Computed values

Within MACE-MPA-0+D3(BJ) (machine-learned potential), CdAlSbSe (R3m) (-2% biaxial strain in the (0001) plane) is found to have an average volume per atom of 27.8 Å³/atom.